| Crystal | Symmetry | Method | Result |
|---|---|---|---|
| LaMgPt2Zn2 | P-3m1 | r²SCAN | mean Bader basin volume (La) 21.9 Å³; mean Bader basin volume (Mg) 5.8 Å³; mean Bader basin volume (Pt) 28.5 Å³; mean Bader basin volume (Zn) 15.4 Å³ |
| Hf2 Ir1 Rh1 | Cmcm, no. 63 | r²SCAN | mean Bader basin volume (Hf) 12.9 Å³; mean Bader basin volume (Rh) 20.4 Å³; mean Bader basin volume (Ir) 24.8 Å³ |
| Au5 Bi2 Ge1 | Cm, no. 8 | r²SCAN | mean Bader basin volume (Au) 21.4 Å³; mean Bader basin volume (Ge) 15.8 Å³; mean Bader basin volume (Bi) 24.0 Å³ |
| Ba1 Bi1 Pt2 Sn1 | P2_1/m, no. 11 | r2SCAN+rVV10 | mean Bader basin volume (Ba) 25.5 Å³; mean Bader basin volume (Pt) 26.5 Å³; mean Bader basin volume (Sn) 20.7 Å³; mean Bader basin volume (Bi) 25.4 Å³ |
| H5 Ir1 Mg2 | I4mm, no. 107 | r²SCAN | mean Bader basin volume (Mg) 5.9 Å³; mean Bader basin volume (Ir) 26.4 Å³; mean Bader basin volume (H) 6.9 Å³ |
| Rb4AuO4 | I4/m | r²SCAN | mean Bader basin volume (Rb) 25.7 Å³; mean Bader basin volume (Au) 22.0 Å³; mean Bader basin volume (O) 16.2 Å³ |
| In6 Mg5 Pd1 | Immm, no. 71 | r²SCAN | mean Bader basin volume (Mg) 7.6 Å³; mean Bader basin volume (Pd) 24.9 Å³; mean Bader basin volume (In) 32.6 Å³ |
| Li2SrCaBr6 | R3 | r2SCAN+rVV10 | mean Bader basin volume (Li) 4.0 Å³; mean Bader basin volume (Sr) 19.8 Å³; mean Bader basin volume (Ca) 14.1 Å³; mean Bader basin volume (Br) 40.1 Å³ |
| Cu2 Ga1 Ni6 | P4_2/mnm, no. 136 | r²SCAN | mean Bader basin volume (Ni) 11.0 Å³; mean Bader basin volume (Cu) 10.7 Å³; mean Bader basin volume (Ga) 11.2 Å³ |
| Cs3 Ge2 S4 | C2/c, no. 15 | r2SCAN+rVV10 | mean Bader basin volume (Cs) 38.8 Å³; mean Bader basin volume (Ge) 21.2 Å³; mean Bader basin volume (S) 35.3 Å³ |
| Pd5 Pt1 | C2/m, no. 12 | r²SCAN | mean Bader basin volume (Pd) 14.6 Å³; mean Bader basin volume (Pt) 16.9 Å³ |
| As4 Cu2 Mn2 Sr3 | P-3m1, no. 164 | r²SCAN | mean Bader basin volume (Sr) 19.0 Å³; mean Bader basin volume (Mn) 15.2 Å³; mean Bader basin volume (Cu) 18.2 Å³; mean Bader basin volume (As) 31.5 Å³ |
| Al2 Ca2 Ni15 | R-3m, no. 166 | r²SCAN | mean Bader basin volume (Ca) 12.2 Å³; mean Bader basin volume (Ni) 13.4 Å³; mean Bader basin volume (Al) 7.1 Å³ |
| Cu1 Ir4 La2 Sn3 | P-4m2, no. 115 | r²SCAN | mean Bader basin volume (La) 21.6 Å³; mean Bader basin volume (Ir) 24.3 Å³; mean Bader basin volume (Cu) 14.2 Å³; mean Bader basin volume (Sn) 18.4 Å³ |
| Fe2Co | Cmmm | r²SCAN | mean Bader basin volume (Fe) 11.2 Å³; mean Bader basin volume (Co) 11.9 Å³ |
| Mg2Ni4Ga3 | Cmce | r²SCAN | mean Bader basin volume (Mg) 6.0 Å³; mean Bader basin volume (Ni) 16.4 Å³; mean Bader basin volume (Ga) 15.7 Å³ |
| Ag1 Cs1 P1 S3 | C2/m, no. 12 | r2SCAN+rVV10 | mean Bader basin volume (Cs) 35.7 Å³; mean Bader basin volume (Ag) 27.1 Å³; mean Bader basin volume (P) 10.9 Å³; mean Bader basin volume (S) 30.1 Å³ |
| ordered Zr1.5Ti0.5Pd | Cmmm, no. 65 | r²SCAN | mean Bader basin volume (Zr) 16.8 Å³; mean Bader basin volume (Ti) 15.7 Å³; mean Bader basin volume (Pd) 24.6 Å³ |
| A15 V3Ir | Pm-3n | r²SCAN | mean Bader basin volume (V) 10.4 Å³; mean Bader basin volume (Ir) 22.6 Å³ |
| Cu2 Fe3 Nb1 O24 P6 | P1, no. 1 | r2SCAN+U | mean Bader basin volume (Cu) 10.6 Å³; mean Bader basin volume (Fe) 7.5 Å³; mean Bader basin volume (Nb) 9.0 Å³; mean Bader basin volume (P) 2.8 Å³; mean Bader basin volume (O) 15.2 Å³ |
| La1 Ni1 Si3 | I4mm, no. 107 | r²SCAN | mean Bader basin volume (La) 19.9 Å³; mean Bader basin volume (Ni) 14.8 Å³; mean Bader basin volume (Si) 16.7 Å³ |
| ZnInSb | Pnma | r2SCAN+rVV10 | mean Bader basin volume (Zn) 16.5 Å³; mean Bader basin volume (In) 25.6 Å³; mean Bader basin volume (Sb) 31.3 Å³ |
| Ag2 Ga4 Y3 | C2/m, no. 12 | r²SCAN | mean Bader basin volume (Y) 16.3 Å³; mean Bader basin volume (Ag) 24.9 Å³; mean Bader basin volume (Ga) 22.2 Å³ |
| C6H18Cl2N2O2Zn | P2_1, no. 4 | r2SCAN+rVV10 | mean Bader basin volume (N) 6.4 Å³; mean Bader basin volume (H) 6.2 Å³; mean Bader basin volume (Zn) 11.5 Å³; mean Bader basin volume (C) 9.5 Å³; mean Bader basin volume (O) 15.0 Å³; mean Bader basin volume (Cl) 33.3 Å³ |
| HfIr4Zn2Ga | P4/mmm | r²SCAN | mean Bader basin volume (Hf) 11.1 Å³; mean Bader basin volume (Ir) 18.7 Å³; mean Bader basin volume (Zn) 10.0 Å³; mean Bader basin volume (Ga) 10.0 Å³ |
| Ba1 In3 Sn1 | Cmcm, no. 63 | r²SCAN | mean Bader basin volume (Ba) 30.9 Å³; mean Bader basin volume (In) 30.1 Å³; mean Bader basin volume (Sn) 34.5 Å³ |
| La5 O12 Rh2 | C2/m, no. 12 | r²SCAN | mean Bader basin volume (La) 18.9 Å³; mean Bader basin volume (Rh) 10.8 Å³; mean Bader basin volume (O) 14.5 Å³ |
| Ga2 Mg3 Sr4 | C2/m, no. 12 | r²SCAN | mean Bader basin volume (Sr) 26.9 Å³; mean Bader basin volume (Mg) 29.1 Å³; mean Bader basin volume (Ga) 50.2 Å³ |
| Os3 Ru3 W2 | Pm, no. 6 | r²SCAN | mean Bader basin volume (W) 12.8 Å³; mean Bader basin volume (Ru) 14.0 Å³; mean Bader basin volume (Os) 15.5 Å³ |
| ScCo2RhC | P4/mmm | r²SCAN | mean Bader basin volume (Sc) 9.9 Å³; mean Bader basin volume (Co) 12.4 Å³; mean Bader basin volume (Rh) 17.2 Å³; mean Bader basin volume (C) 8.3 Å³ |
| Cu1 La2 Mn1 O8 Sr2 | Pmmm, no. 47 | r2SCAN+U | mean Bader basin volume (Sr) 15.5 Å³; mean Bader basin volume (La) 18.4 Å³; mean Bader basin volume (Cu) 7.3 Å³; mean Bader basin volume (Mn) 7.2 Å³; mean Bader basin volume (O) 12.9 Å³ |
| B1 Pd1 Ti1 | Cmcm, no. 63 | r²SCAN | mean Bader basin volume (Ti) 8.8 Å³; mean Bader basin volume (Pd) 17.5 Å³; mean Bader basin volume (B) 9.4 Å³ |